At the r2SCAN level, C2H4N4O2S2 [P21/c] shows a r2SCAN gap without the coupling of 3.38 eV.